First-principles data

We ran transition-state theory on rev-vdW-DF2//r²SCAN+rVV10 on the etch step (*Si)2GeCl2 → the surface without it + GeCl2(g) (GeCl2 leaving; once the site has reacted with 1 HCl) on (100) surface of Si0.5Ge0.5 in the 2×1 reconstruction with one Cl at each end of every dimer (at the Ge that starts bonded to Cl at 2.17, Cl at 2.19, Si at 2.41 and Si at 2.43 Å, whose 2.43 Å bond breaks, whose 2.41 Å bond breaks, 1.22 nm² cell) (remark: r2SCAN+rVV10 missed its lab check on barriers; includes the strain of a crowded layer; one random arrangement of the alloy; the products lie above the transition state) and found that its log10 of the rate constant of crossing the barrier in s⁻¹ (25 °C) is -6.6, its log10 of the rate constant of crossing the barrier in s⁻¹ (250 °C) is 2.1 and its log10 of the rate constant of crossing the barrier in s⁻¹ (600 °C) is 6.7.
When SiMe4 adsorbed on fluorinated bixbyite In2O3(111), with 3.4 bridging F per nm² (coverage 0.56 per nm², intact) is calculated with r²SCAN+rVV10, the shortest nonbonded distance from adsorbate C to surface In is 2.92 Å and the largest change in Si-C bond length on adsorption is 0.011 Å.